First-principles data

| crystal | symmetry | case | functional | remark | result |
|---|---|---|---|---|---|
| F interstitial in amorphous InGaZnO4 (cooling rate 3 K/ps) | - | at a site where it rests at charge -1 as a fluoride ion, with F bonded to Zn at 2.05 Å, Zn at 2.20 Å, In at 2.31 Å, In at 2.51 Å, Fermi level at the conduction band minimum, against ½F2 | HSE06 | a learned potential made the glass; not checked against measurements; one site in one model; includes a lasting rearrangement of the glass | energy of formation for charge state -1 -2.93 eV |
| I atom elimination from CHFI2 upon gas-phase electron capture to leave the CHFI⁻ anion | - | - | B2GP-PLYP-D3(BJ)//ωB97X-D3(BJ) | not checked against measurements | 0 K thermochemical limit for the reaction 0.58 eV |
| WOCl4 adsorbed on silicon (100)-(2×1) with one OH and one H on every dimer, the OH groups lined up on the same side of the row | - | undissociated, 0.85 molecules/nm² | r2SCAN+rVV10 | the gap nearly closes, so it's sensitive to the cell and method | surface preparation energy (distortion to the adsorption geometry) 0.23 eV; adsorbate deformation energy 0.23 eV; adsorbate-surface interaction energy E_int at the adsorbed geometry -1.69 eV; ΔE_c,nl on adsorption (nonlocal dispersion term) -0.46 eV; adsorption-induced change in zero-point energy 0.02 eV; harmonic wavenumber of the highest-frequency adsorbate mode 1045 1/cm |
| ordinary In-O bond in the near-interface region of a-SiO2 on a-InGaZnO4, model 2 | - | 0.2 Å into the amorphous SiO2 from interface 2, total charge 0, reaction: In-O + H2 → In-H + H-O | r2SCAN + transition-state theory with a kT/h prefactor | one path at one site in one model; may include a change elsewhere in the stack; not checked against measurements | log10(k_f/s⁻¹) with zero-point energy correction at 125 °C -4.5; log10(k_f/s⁻¹) with zero-point energy correction at 400 °C 2.8 |
| bare m-HfO2(-111) | - | band of the symmetric C-H stretch of CH3 bonded to Si (3 modes per cell) at the reacting site after the step SiMe3(NMe2) → SiMe3* + NMe2*, supercell cross-section 1.3 nm² | rev-vdW-DF2 | the product may have lower forms | average length of the stretching bonds 1.103 Å |
| calcium disilicide (CaSi2) | R-3m, no. 166 | Cl in an interstitial position (Cl_i) | LAK + defect scattering theory | not checked against measurements; a host atom left its site as it relaxed | Δρ_0,avg/c in the dilute limit 119 μΩ cm per at.% |
| oxygen vacancy (V_O) in amorphous indium gallium zinc oxide with In:Ga:Zn = 1:4:1 | - | mean over samples | HISS + transition-state theory with r2SCAN prefactors | a learned potential made the glass; not checked against measurements | log D (base 10, D in cm²/s) for the +2 charge state at 100 °C -25.4; log D (base 10, D in cm²/s) for the +2 charge state at 200 °C -20.4; log D (base 10, D in cm²/s) for the +2 charge state at 300 °C -17.1; log D (base 10, D in cm²/s) for the +2 charge state at 400 °C -14.8 |
| bare W(110) surface | - | reaction [C5H4N]* + HfCp(NMe2)3 → NMe2* + [C5H4N]Hf(C5H5)(NMe2)2* (HfCp(NMe2)3 = (cyclopentadienyl)tris(dimethylamido)hafnium) at a full inhibitor layer of pyridine (bound by pyridine → C5H4N* + ½ H2; 4.7 per nm²), less one molecule per cell,, cell footprint 1.48 nm², gas pressure set to 10 Pa | transition-state theory on r2SCAN+rVV10 | not checked against measurements; a structure isn't fully relaxed; from a constrained structure, not a true saddle; with estimated vibrations | log₁₀ of the Arrhenius prefactor for the surface reaction starting from the adsorbed state, in s⁻¹, at 250 °C 8.2; lg(k/s⁻¹) for the reaction starting from the adsorbed state, 250 °C -14.3 |
| bare Ru(0001) | - | ordered monolayer of the thiol C8H18S (R-SH → RS* + ½ H2, R = octyl) | rev-vdW-DF2 | not checked against measurements; a small difference, which magnifies errors | reaction energy ΔE_r per molecule inserted into the monolayer (from 3.97 to 4.54 molecules/nm², negative if downhill) -2.7 eV; reaction energy ΔE_r per molecule inserted into the monolayer (from 4.54 to 5.29 molecules/nm², negative if downhill) -2.3 eV |
| amorphous SiO2 surface model (OH coverage = 4.1 nm⁻²) | - | band of the Si-O stretch of OH bonded to Si (mixed with the motion of the slab's own bonds; the lower in wavenumber of 2 such; one mode per cell) at the reacting site before the step O-H* + Si(nPr)Cl3 → O-Si(nPr)Cl2* + HCl, supercell cross-section 1.5 nm² | r2SCAN+rVV10 | such values missed their lab check in r2SCAN+rVV10; one small patch, and a learned potential made the glass; less sure, as it couples to atoms that were held | harmonic wavenumber 924 1/cm; harmonic wavenumber with deuterium substituted for hydrogen 907 1/cm |
| CaPd2As2 | I4/mmm | r2SCAN structure | r2SCAN + Boltzmann transport with a constant relaxation time | this method missed its lab check on Hall coefficients for a constant mean free path | ordinary R_H (B ∥ a, B → 0, 295 K) -0.385 ×10⁻¹⁰ m³/C; ordinary part of the weak-field Hall coefficient at 295 K for H//c (R_H < 0 if electron-like) -0.339 ×10⁻¹⁰ m³/C; directional mean of the ordinary Hall coefficient for ω_cτ ≪ 1 at 295 K (R_H < 0 for electrons) -0.370 ×10⁻¹⁰ m³/C |
| aluminum nitride (AlN) | P63mc, no. 186 | ordered Ga-for-Al substitution (1 per 8 Al sites), wurtzite phase, neutral Al7GaN8 cell with P3m1 symmetry, sheared on the (10-10) plane in the [-12-10] direction, all other stresses relaxed to zero | RPBE | - | shear force per unit deformed area at 1.4% shear strain 1.67 GPa; shear force per unit deformed area at 3.5% shear strain 4.13 GPa; shear force per unit deformed area at 7% shear strain 8.02 GPa; shear force per unit deformed area at 10.5% shear strain 11.5 GPa; shear force per unit deformed area at 14% shear strain 14.4 GPa; shear force per unit deformed area at 17.5% shear strain 16.5 GPa |
| amorphous TiSi with one added Sn atom | - | inserted into the largest voids, then relaxed, average over sites | PBEsol on r2SCAN geometries | the same calculation in r2SCAN missed its lab check; a learned potential made the glass; other atoms move most in some hops; single hops understate the barrier to diffusion | lowest single-hop migration barrier 1.76 eV; formation energy of the saddle-point configuration of the lowest-barrier hop, with μ_Sn = E(bulk Sn) 3.02 eV |
| XeF2 on the fluorinated β-Ga2O3(010) surface carrying 2.9 terminal and 8.7 bridging F atoms per nm² | - | undissociated, 0.73 molecules/nm² | r2SCAN+rVV10 | the surface is metastable, as it has a lower form | surface preparation energy (distortion to the adsorption geometry) 0.40 eV; adsorbate deformation energy 0.21 eV; adsorbate-surface interaction energy E_int at the adsorbed geometry -1.88 eV; ΔE_c,nl on adsorption (nonlocal dispersion term) -0.24 eV; adsorption-induced change in zero-point energy 0.03 eV; harmonic wavenumber of the highest-frequency adsorbate mode 587 1/cm |
| H-terminated Si(001)-(2×1) | - | reaction SiCl4(g) + H* → SiCl3* + HCl(g) (exchange with a surface group; the two bonds swap partners) at a surface Ge atom next to Ge, periodic surface cell, 2.36 nm² | HSE06-D3(BJ)//r2SCAN+rVV10 | not checked against measurements | pre-reaction adsorption energy, negative when bound -0.44 eV; energy of the separated products relative to the separated reactants 0.02 eV |
| clean monoclinic ZrO2(-111) surface | - | O atom (in OH; bonded to H, and to Zr of the surface; accepting an H bond from O) of reacted H2O (split into OH (on Zr) and H (on O)), 0.75 nm⁻² coverage | r2SCAN+rVV10 | other products may be lower | interatomic distance between bonded O and H atoms 0.96 Å; interatomic distance of the O-Zr bond (adsorbate to substrate) 2.05 Å; r(H···A) as hydrogen-bond acceptor from O–H 1.80 Å; vertical offset Δz from the highest non-H atom of the pre-adsorption surface 0.7 Å |
| decomposition of adsorbed Al(CH3)Cl to adsorbed AlCl and adsorbed CH3 on the Rh(111) surface | - | - | rev-vdW-DF2 | this method missed its lab check | E_TS − E_IS, with the adsorbed reactant as initial state 0.17 eV |
| gas-phase reaction GaH2(iPr) → GaH3 + propene | - | - | r2SCAN-D4//PBE0-D3(BJ) | the same calculation in ωB97M-V missed its lab check | ΔH‡_298K for a single step 112.4 kJ/mol |
| Sc_Si in NiSi(111) (Ni/Si-terminated, site depth 0.3 Å) | - | lattice parameters b < a < c | BEEF-vdW on rescaled rev-vdW-DF2 geometries | the same calculation in rev-vdW-DF2 missed its lab check on pure metals | substitution energy of Sc for Si relative to bulk Sc and bulk Si -1.08 eV; segregation energy ΔE_seg referenced to a like site 4.9 Å beneath the surface (negative values favour this site) -1.05 eV |
| amorphous multicomponent oxide with In, Ga and Zn cations in a mole ratio of 1:3:6 | - | In atom (with a share of the trapped electrons; neighbours O at 2.12, 2.19, 2.27 and 2.44 Å; nearest metal Zn at 3.04 Å; 2.59 Å from the defect) at interstitial H (charge -1; as a hydroxyl; nearest metals Zn at 2.5 Å, Ga at 2.5 Å, In at 2.6 Å, Zn at 2.6 Å and Zn at 2.9 Å) | r²SCAN | a learned potential made the glass; metals trap two of the electrons, and in HSE06 such forms are almost never as stable as charge +1; includes a lasting rearrangement of the glass | number of s electrons gained within the atom's sphere on introducing the defect 0.17 |
| reaction Mo(CH2CHCH2)Cp(CO)2* → MoCp(CO)2* + CH2CHCH2* on Mo(110) precovered with 1.7 (Cp) per nm² | - | cell cross-section 1.75 nm^2 | harmonic transition-state theory on r2SCAN+rVV10//rev-vdW-DF2 | the same calculation in rev-vdW-DF2 missed its lab check on clean surfaces' barriers; an adsorbed state may be short-lived; no saddle, as the path falls straight to the products; may be too fast, as any rise to the separated fragments isn't counted | log10 of the forward rate constant in s⁻¹ at 200 °C 12.4; log10 of the forward rate constant in s⁻¹ at 300 °C 12.5; log10 of the forward rate constant in s⁻¹ at 400 °C 12.6 |
| reaction 5/2 [Al(N(CH3)2)3]2(g) + TiI4(g) → TiAl(s) + 4 Al(N(CH3)2)2I(g) + 7/2 HN(CH3)2(g) + 7/2 CH3NCH2(g) | - | - | optB88-vdW//rev-vdW-DF2 | this method missed its lab check, putting depositions too far uphill | ΔE_el for the reaction 11.07 eV; thermodynamic driving force as ΔG of reaction at 200 °C, each gas at 1 bar 4.05 eV; thermodynamic driving force as ΔG of reaction at 300 °C, each gas at 1 bar 2.69 eV; thermodynamic driving force as ΔG of reaction at 400 °C, each gas at 1 bar 1.34 eV |
| amorphous phase of MgSiO3 | - | reaction Mg-O + HF → Mg-F + H-O of one molecule with one Mg-O bond, for one 2.03 Å bond chosen for a low-energy transition state, attacked Mg bonded to 5 O, leaving O bonded to 1 Si and 2 Mg at 132° and 134° to that bond | r2SCAN+rVV10 | a learned potential made the glass | calculated band gap at Γ of the host cell before the molecule is added 4.46 eV |
| a-InZnO (In:Zn = 1:3) | - | O atom (bonded to 1 In and 3 Zn at 1.92 to 2.09 Å), defect-free, melt-quenched sample 3 | HSE06 on r2SCAN geometries | such values missed their lab check; a learned potential made the glass; the sign means little, as η is near 1 | ¹⁷O NMR quadrupolar coupling parameter C_Q -2.34 MHz |
| electron-impact dissociative attachment of WOF4(AsH3) gas forming WOF3(AsH3) and F⁻ | - | - | ωB97M-V//ωB97X-D3(BJ) | not checked against measurements | 0 K thermochemical limit for the reaction 1.72 eV |
| Er-doped m-Hf0.5Zr0.5O2 (P21/c), 12.5 cat% Er, with 3.12% compensating O vacancies | - | relaxed lattice parameters and positions (zero stress), one Hf14Zr14Er4O62 SQS, no configurational averaging | r²SCAN | not checked against measurements | average high-frequency dielectric constant ε_∞ 4.56 |
| the gas-phase ion-pair formation e⁻ + In(MeCp)Me2 → In(MeCp)Me⁺ + CH3⁻ + e⁻ | - | - | B2GP-PLYP-D3(BJ)//ωB97X-D3(BJ) | not checked against measurements | 0 K thermochemical limit for the reaction 8.21 eV |
| Ti-doped antipolar orthorhombic Pbca ZrO2 with 6.25% of the cation sites occupied by Ti | - | in-plane cell vectors of the polar phase's (111) plane scaled by -3% biaxial strain, own orientation of lowest energy, one special quasi-random Zr30Ti2O64 cell | r²SCAN | not checked against measurements | calculated band-gap energy (counting any defect levels) 3.5 eV |
| niobium phosphide (NbP) | I41md, no. 109 | suspended 0.49 nm diameter [100]-oriented nanowire, 4 atoms per unit cell, composition Nb2P2 | PBEsol on rescaled r2SCAN geometries | - | Fermi-level density of states D(E_F) after broadening (E_F lying in the energy gap) 0.358 states/(eV atom) |
| gaseous GeHF | - | name: fluorogermylene | binary-encounter-Bethe (BEB) theory on Hartree-Fock orbitals with an ωB97M-V threshold | not checked against measurements | 70 eV total electron ionisation (EI) cross-section 4.60 Å²; 100 eV total electron ionisation (EI) cross-section 4.49 Å²; 200 eV total electron ionisation (EI) cross-section 3.61 Å²; 500 eV total electron ionisation (EI) cross-section 2.17 Å²; 1000 eV total electron ionisation (EI) cross-section 1.33 Å² |
| splitting of surface-bound BC into surface-bound B and C atoms on (111)-oriented, Si-terminated NiSi2 | - | - | RPBE//rev-vdW-DF2 | - | E_TS − E_IS, with the adsorbed reactant as initial state 2.05 eV |
| dissociative electron attachment to gas-phase MoCl5(AsH3) producing MoCl5⁻ and AsH3 | - | - | r2SCAN-D4//ωB97X-D3(BJ) | not checked against measurements | 0 K thermochemical limit for the reaction -3.54 eV |